Relaxed structures from a DFT study of interstitial H at the P core of the perfect 60° dislocation in InP (F-43m)

They can include metastable forms and reference structures, such as a clean host or a free molecule. Learned potentials proposed many of the starting structures, and made any amorphous part.

The defect in the dipole's cell (HIn288P288, charge -1), relaxed in r2SCAN:
577
Lattice="19.6787 -20.5315 -0.9592 23.5939 20.5315 0.4259 0 0 16.707" pbc="T T T"
P 23.931 -3.853 -0.06
In 19.066 -2.981 -0.056
In 26.345 -2.998 -0.056
P 16.723 -3.884 0.043
P 21.715 -7.262 0.125
P 29.092 -7.192 0.139
In 24.122 -6.413 0.091
P 31.576 -3.57 0.093
P 21.513 -17.54 0.202
In 23.968 -16.66 0.194
P 24.137 -14.096 0.217
In 26.585 -13.263 0.224
P 26.644 -10.678 0.189
In 21.781 -9.822 0.197
In 29.079 -9.802 0.22
In 16.916 -6.427 0.209
In 31.52 -6.222 0.196
In 16.808 -16.69 0.263
P 16.954 -14.136 0.333
In 19.346 -13.247 0.257
P 19.381 -10.691 0.259
In 14.637 -9.888 0.404
P 14.574 -7.362 0.424
In 12.049 -3.236 0.428
In 34.197 -2.895 0.413
P 12.247 -10.724 0.528
In 9.822 -6.649 0.634
P 42.143 -0.471 0.577
In 37.469 0.432 0.611
P 35.004 -0.417 0.692
P 7.405 -7.351 0.753
P 9.756 -4.158 0.793
P 38.004 2.952 0.765
In 5.35 -2.93 0.931
In 33.449 4.055 0.937
In 35.859 7.29 0.884
P 33.442 6.562 0.997
P 6.105 -0.45 1.107
In 1.318 0.46 1.096
P 31.092 3.172 1.066
In 31.013 10.665 1.099
In 8.641 0.408 1.151
P 9.232 2.917 1.191
In 28.66 7.34 1.171
P 28.616 9.864 1.201
In 11.803 3.665 1.337
P 11.78 6.284 1.273
P 26.311 6.417 1.3
In 14.204 7.218 1.331
P 14.215 9.827 1.262
P 21.49 9.808 1.341
In 16.65 10.674 1.327
In 23.886 10.689 1.303
P 23.954 13.246 1.34
P 16.73 13.255 1.328
In 26.346 14.148 1.291
In 26.451 3.873 1.354
P 19.123 6.385 1.386
In 21.526 7.247 1.37
In 19.174 14.091 1.364
P 19.409 16.653 1.432
P 26.544 16.699 1.39
In 21.861 17.541 1.431
P 14.93 -0.547 1.538
P 16.873 2.952 1.463
P 24.112 2.952 1.47
In 19.281 3.823 1.481
In 17.286 0.408 1.643
P 22.164 -0.47 1.726
P 29.318 -0.426 1.713
In 24.531 0.419 1.712
P 20.286 -3.857 2.05
In 22.668 -2.996 2.005
In 31.424 0.843 2.02
P 27.675 -3.806 2.067
In 15.503 -3.024 2.106
In 30.124 -2.906 2.121
P 25.376 -7.249 2.191
In 20.496 -6.409 2.209
In 27.8 -6.382 2.21
P 17.934 -17.578 2.343
In 20.35 -16.665 2.295
P 20.523 -14.107 2.34
In 22.94 -13.236 2.306
P 22.992 -10.671 2.287
P 30.28 -10.717 2.324
In 25.416 -9.822 2.271
P 18.116 -7.282 2.298
P 32.733 -7.163 2.308
In 15.811 -13.256 2.436
In 18.195 -9.83 2.352
P 15.818 -10.719 2.481
In 13.365 -6.5 2.504
In 35.205 -6.388 2.454
P 13.221 -3.971 2.526
P 35.398 -3.811 2.506
In 11.053 -9.925 2.633
In 37.909 -3.002 2.565
P 11.018 -7.415 2.705
P 38.564 -0.491 2.691
In 41.012 0.423 2.669
In 34.051 0.674 2.821
In 6.288 -6.449 2.861
In 8.78 -3.187 2.923
In 36.95 3.911 2.867
P 6.378 -3.912 2.99
P 34.557 3.158 3.004
P 37.014 6.439 2.958
In 32.261 7.364 3.101
P 9.589 -0.752 3.242
P 2.47 -0.434 3.169
In 4.946 0.456 3.189
P 5.481 2.989 3.235
In 29.919 4.037 3.167
P 29.871 6.547 3.245
P 32.222 9.877 3.171
In 7.987 3.802 3.273
P 8.107 6.383 3.279
In 13.012 10.748 3.337
In 27.447 10.719 3.303
P 13.159 2.847 3.424
P 27.646 3.008 3.448
P 15.462 6.37 3.435
In 10.569 7.202 3.351
In 25.117 7.277 3.393
P 17.868 9.808 3.421
P 25.07 9.827 3.384
In 20.286 10.664 3.43
P 20.367 13.229 3.449
P 27.485 13.258 3.364
In 22.781 14.11 3.436
In 13.621 0.278 3.537
In 15.575 3.789 3.521
In 22.906 3.835 3.547
P 22.74 6.389 3.461
In 17.885 7.235 3.466
P 23.013 16.666 3.512
In 25.427 17.587 3.487
P 20.526 2.96 3.587
P 18.548 -0.465 3.773
P 25.762 -0.476 3.833
In 20.925 0.418 3.781
In 28.081 0.495 3.765
P 23.93 -3.853 4.118
In 19.055 -2.983 4.115
In 26.344 -2.998 4.121
P 16.709 -3.886 4.218
P 21.715 -7.263 4.303
P 29.093 -7.189 4.317
In 24.122 -6.413 4.269
P 31.578 -3.569 4.27
P 21.515 -17.54 4.374
In 16.807 -16.691 4.442
In 23.969 -16.661 4.363
P 24.139 -14.095 4.392
In 26.583 -13.255 4.401
In 19.346 -13.247 4.435
P 19.381 -10.69 4.437
P 26.645 -10.671 4.367
In 21.781 -9.822 4.375
In 29.081 -9.799 4.4
In 16.912 -6.427 4.384
In 31.522 -6.221 4.372
P 11.459 -0.651 4.421
P 16.954 -14.137 4.515
In 14.627 -9.86 4.571
P 14.556 -7.329 4.581
In 12.071 -3.104 4.647
In 34.2 -2.897 4.588
P 12.248 -10.721 4.707
P 42.144 -0.473 4.746
In 9.828 -6.632 4.813
In 37.47 0.431 4.788
P 7.413 -7.34 4.932
P 35.005 -0.418 4.869
P 38.003 2.953 4.943
P 9.81 -4.142 4.977
In 5.353 -2.94 5.095
In 33.449 4.057 5.114
In 35.86 7.293 5.062
P 31.092 3.175 5.244
P 33.443 6.564 5.174
P 6.056 -0.458 5.29
In 8.584 0.387 5.283
In 1.319 0.461 5.254
In 28.663 7.344 5.347
In 31.019 10.674 5.275
P 9.22 2.895 5.358
P 11.779 6.256 5.444
P 14.213 9.823 5.439
P 28.622 9.869 5.378
In 11.802 3.616 5.478
In 26.453 3.875 5.531
P 26.314 6.42 5.477
In 14.195 7.211 5.506
In 21.526 7.248 5.547
P 21.49 9.808 5.517
In 16.648 10.672 5.504
In 23.886 10.689 5.479
P 23.954 13.245 5.516
P 16.728 13.254 5.505
In 19.173 14.091 5.54
In 26.345 14.145 5.465
P 16.874 2.954 5.636
P 24.113 2.953 5.647
P 19.124 6.386 5.563
P 19.406 16.652 5.609
P 26.545 16.694 5.56
In 21.858 17.541 5.606
P 14.945 -0.553 5.711
In 19.28 3.823 5.657
In 17.289 0.41 5.824
P 22.169 -0.47 5.901
P 29.318 -0.425 5.889
In 24.535 0.42 5.888
P 20.278 -3.857 6.223
P 27.675 -3.805 6.243
In 22.663 -2.997 6.181
In 31.424 0.846 6.197
In 15.512 -3.019 6.297
In 30.123 -2.905 6.299
In 25.417 -9.823 6.45
P 25.377 -7.249 6.369
In 20.492 -6.408 6.384
In 27.801 -6.381 6.388
P 17.937 -17.584 6.516
In 20.352 -16.668 6.468
P 20.526 -14.109 6.515
In 22.942 -13.238 6.481
P 22.994 -10.673 6.463
P 30.281 -10.727 6.5
In 18.191 -9.828 6.529
P 18.11 -7.28 6.475
P 32.732 -7.165 6.485
In 15.807 -13.241 6.61
In 35.203 -6.389 6.63
P 15.808 -10.7 6.651
In 13.369 -6.497 6.686
P 13.233 -3.975 6.71
P 35.395 -3.812 6.684
In 37.906 -3.004 6.741
In 11.053 -9.922 6.812
In 41.014 0.418 6.84
P 11.02 -7.413 6.883
P 38.566 -0.494 6.867
In 6.286 -6.453 7.039
In 34.052 0.675 6.998
In 36.951 3.914 7.045
In 8.772 -3.184 7.086
P 37.014 6.443 7.137
P 6.374 -3.918 7.161
P 34.558 3.16 7.181
P 2.436 -0.434 7.344
In 29.919 4.04 7.345
In 32.261 7.366 7.278
P 32.222 9.879 7.348
P 9.539 -0.745 7.405
In 4.894 0.463 7.353
P 5.473 2.988 7.409
In 7.984 3.8 7.435
P 29.871 6.55 7.423
P 8.106 6.381 7.452
In 10.573 7.187 7.518
In 13.009 10.746 7.512
In 27.447 10.718 7.479
P 27.483 13.256 7.541
P 13.15 2.839 7.588
P 27.647 3.008 7.625
P 15.459 6.363 7.609
P 22.741 6.391 7.637
In 17.881 7.231 7.642
In 25.118 7.278 7.57
P 17.866 9.805 7.597
P 25.071 9.827 7.561
In 20.285 10.662 7.607
P 20.365 13.227 7.625
In 22.779 14.108 7.612
In 13.558 0.268 7.662
In 15.571 3.779 7.694
In 22.906 3.836 7.723
P 23.009 16.664 7.686
In 25.424 17.583 7.656
P 20.527 2.961 7.763
P 18.565 -0.465 7.943
In 28.084 0.495 7.942
P 25.764 -0.475 8.011
In 20.936 0.421 7.958
P 23.931 -3.852 8.292
In 19.056 -2.984 8.296
In 26.345 -2.997 8.297
In 24.123 -6.413 8.445
P 16.709 -3.883 8.409
P 31.576 -3.571 8.446
In 23.965 -16.66 8.537
P 26.645 -10.679 8.545
In 21.783 -9.824 8.55
P 21.716 -7.263 8.476
P 29.092 -7.194 8.493
In 31.52 -6.223 8.55
P 21.51 -17.541 8.552
In 16.811 -16.695 8.613
P 24.137 -14.096 8.569
In 26.585 -13.264 8.579
In 19.349 -13.249 8.609
P 19.384 -10.692 8.609
In 29.08 -9.805 8.575
In 16.91 -6.424 8.564
P 11.405 -0.657 8.586
P 16.958 -14.142 8.679
In 14.624 -9.85 8.752
P 14.551 -7.317 8.769
In 12.076 -3.104 8.825
In 34.198 -2.896 8.767
P 12.246 -10.714 8.888
P 42.133 -0.474 8.926
In 9.827 -6.637 8.99
P 35.008 -0.418 9.045
In 37.474 0.43 8.964
P 7.412 -7.343 9.109
P 9.812 -4.147 9.137
P 38.006 2.951 9.118
In 35.86 7.299 9.241
In 5.34 -2.946 9.259
In 33.45 4.059 9.291
In 8.486 0.404 9.394
In 1.303 0.462 9.436
P 31.094 3.175 9.42
P 33.444 6.567 9.351
P 5.992 -0.453 9.453
P 9.201 2.89 9.527
In 28.662 7.344 9.525
In 31.018 10.672 9.453
In 11.79 3.598 9.639
P 11.777 6.243 9.62
P 14.21 9.82 9.614
P 28.621 9.869 9.555
In 26.342 14.142 9.641
In 26.452 3.875 9.708
P 19.122 6.384 9.739
P 26.313 6.42 9.654
In 14.191 7.208 9.677
In 21.525 7.246 9.723
P 21.489 9.807 9.694
In 16.646 10.67 9.679
In 23.885 10.687 9.656
P 23.951 13.243 9.693
P 16.726 13.252 9.681
In 19.17 14.089 9.716
P 26.535 16.691 9.734
P 14.952 -0.559 9.849
P 16.87 2.948 9.813
P 24.113 2.954 9.824
In 19.277 3.821 9.833
P 19.403 16.651 9.784
In 21.854 17.538 9.781
In 17.299 0.4 9.985
P 22.169 -0.468 10.082
P 29.319 -0.425 10.068
In 24.535 0.421 10.067
P 20.287 -3.858 10.398
P 27.675 -3.806 10.42
In 22.669 -2.996 10.356
In 31.425 0.845 10.373
P 25.376 -7.25 10.545
In 15.488 -3.024 10.481
In 30.124 -2.905 10.474
In 20.352 -16.669 10.648
P 22.993 -10.674 10.64
In 25.416 -9.824 10.625
P 18.117 -7.284 10.646
In 20.496 -6.41 10.559
In 27.8 -6.383 10.563
P 17.936 -17.581 10.695
P 20.525 -14.11 10.693
In 22.941 -13.239 10.66
P 30.28 -10.731 10.676
In 18.197 -9.832 10.702
P 32.732 -7.168 10.661
In 15.813 -13.261 10.777
P 15.821 -10.725 10.807
In 35.203 -6.39 10.808
In 13.36 -6.455 10.865
P 13.195 -3.932 10.941
P 35.398 -3.813 10.86
In 37.91 -3.004 10.92
In 11.054 -9.908 10.994
P 38.567 -0.494 11.046
In 41.015 0.42 11.025
P 11.019 -7.397 11.068
In 6.282 -6.46 11.215
In 8.765 -3.221 11.243
In 34.053 0.673 11.173
In 36.951 3.91 11.219
P 6.361 -3.923 11.33
P 37.016 6.437 11.311
P 34.558 3.157 11.357
P 9.373 -0.724 11.529
P 2.422 -0.434 11.525
In 4.87 0.475 11.53
In 29.92 4.04 11.52
In 32.262 7.37 11.455
P 32.224 9.884 11.526
P 5.465 2.99 11.586
In 7.979 3.781 11.616
P 8.105 6.366 11.632
P 29.872 6.551 11.599
In 10.569 7.181 11.691
In 25.116 7.276 11.747
P 25.068 9.825 11.738
In 13.009 10.743 11.689
In 27.445 10.716 11.656
P 27.479 13.253 11.718
P 13.155 2.879 11.785
P 27.647 3.01 11.801
P 15.461 6.379 11.786
P 22.739 6.389 11.814
In 17.886 7.237 11.818
P 17.866 9.809 11.774
In 20.285 10.663 11.783
P 20.363 13.227 11.802
In 22.776 14.107 11.788
In 25.414 17.582 11.83
In 13.772 0.381 11.857
P 20.524 2.96 11.94
In 15.591 3.806 11.874
In 22.904 3.834 11.9
P 23.002 16.663 11.862
P 18.553 -0.466 12.123
In 20.928 0.419 12.137
In 28.082 0.497 12.119
P 11.452 -0.738 12.227
P 25.763 -0.475 12.188
P 23.931 -3.852 12.469
In 19.066 -2.982 12.466
In 26.345 -2.997 12.474
In 24.122 -6.413 12.622
P 16.724 -3.891 12.57
P 31.578 -3.571 12.623
P 21.512 -17.54 12.733
In 23.966 -16.663 12.722
P 24.138 -14.098 12.748
P 26.645 -10.679 12.721
In 21.781 -9.823 12.727
In 29.08 -9.804 12.749
P 21.715 -7.263 12.655
P 29.092 -7.193 12.669
In 16.919 -6.434 12.738
In 31.521 -6.223 12.725
In 16.809 -16.693 12.793
In 26.585 -13.264 12.754
In 19.347 -13.249 12.787
P 19.381 -10.692 12.788
P 16.954 -14.139 12.861
In 14.637 -9.898 12.904
P 14.577 -7.375 12.892
In 34.201 -2.898 12.942
P 12.248 -10.726 13.059
In 12.039 -3.107 13.15
P 42.141 -0.473 13.109
In 37.473 0.429 13.141
In 9.836 -6.607 13.178
P 35.007 -0.419 13.221
P 7.42 -7.332 13.288
P 38.004 2.95 13.295
P 9.759 -4.106 13.352
In 5.332 -2.953 13.432
In 35.858 7.289 13.414
H 11.237 -0.071 13.456
In 33.448 4.055 13.467
P 33.441 6.562 13.527
P 5.971 -0.453 13.627
In 1.314 0.461 13.629
P 31.091 3.173 13.597
In 31.021 10.681 13.629
In 8.447 0.354 13.664
P 9.194 2.849 13.707
In 28.664 7.347 13.7
P 28.624 9.872 13.732
In 11.777 3.613 13.848
P 11.773 6.249 13.8
P 26.315 6.421 13.83
P 14.21 9.819 13.793
In 23.882 10.686 13.832
In 26.337 14.141 13.817
In 26.453 3.875 13.884
P 19.12 6.382 13.916
In 14.193 7.207 13.861
In 21.523 7.245 13.9
P 21.487 9.805 13.87
In 16.646 10.67 13.858
P 23.947 13.242 13.869
P 16.727 13.252 13.859
In 19.172 14.09 13.895
P 26.526 16.691 13.907
P 16.868 2.945 13.991
P 24.113 2.953 14
In 19.276 3.819 14.011
P 19.407 16.651 13.964
In 21.859 17.54 13.964
P 14.905 -0.53 14.105
P 29.317 -0.426 14.243
In 17.277 0.393 14.168
In 24.533 0.42 14.243
P 22.167 -0.469 14.258
In 22.668 -2.997 14.534
In 31.423 0.844 14.549
P 20.284 -3.856 14.577
P 27.674 -3.807 14.596
In 15.518 -3.022 14.634
P 25.376 -7.25 14.721
In 20.494 -6.407 14.737
In 27.8 -6.383 14.74
In 30.123 -2.906 14.651
In 20.351 -16.667 14.827
In 22.94 -13.238 14.837
P 22.992 -10.673 14.817
In 25.416 -9.824 14.801
P 18.115 -7.284 14.828
P 32.732 -7.165 14.838
P 17.935 -17.58 14.874
P 20.524 -14.109 14.87
P 30.28 -10.723 14.852
In 18.193 -9.833 14.881
In 15.81 -13.252 14.961
P 15.813 -10.714 14.998
In 13.418 -6.615 15.014
In 35.204 -6.388 14.984
P 35.397 -3.811 15.039
P 13.311 -4.117 15.068
In 37.908 -3.003 15.097
In 11.046 -9.928 15.162
P 11.028 -7.419 15.235
P 38.566 -0.493 15.224
In 41.014 0.421 15.203
In 34.052 0.674 15.349
In 6.272 -6.468 15.392
In 36.951 3.911 15.397
P 6.309 -3.932 15.519
In 8.689 -3.191 15.463
P 34.558 3.157 15.533
P 37.015 6.438 15.488
In 32.258 7.361 15.631
P 11.591 -1.195 15.717
P 2.454 -0.434 15.713
In 29.918 4.037 15.697
P 32.217 9.873 15.701
P 9.47 -0.752 15.753
In 4.916 0.466 15.752
P 5.476 2.991 15.769
In 7.989 3.785 15.793
P 8.107 6.37 15.807
P 29.868 6.547 15.776
In 27.441 10.712 15.832
In 10.567 7.193 15.87
In 25.115 7.274 15.923
P 25.065 9.823 15.914
In 13.01 10.747 15.865
P 27.47 13.249 15.893
P 13.127 2.861 15.983
P 27.645 3.007 15.978
P 15.456 6.359 15.964
P 22.738 6.388 15.991
In 17.88 7.229 15.996
P 17.865 9.804 15.951
In 20.284 10.661 15.961
P 20.366 13.226 15.98
In 22.78 14.108 15.967
P 23.014 16.665 16.043
In 25.431 17.584 16.017
In 13.577 0.33 16.144
P 20.525 2.96 16.116
In 15.575 3.776 16.055
In 22.905 3.834 16.076
P 18.547 -0.466 16.301
In 20.923 0.419 16.311
In 28.082 0.494 16.296
P 25.762 -0.477 16.365
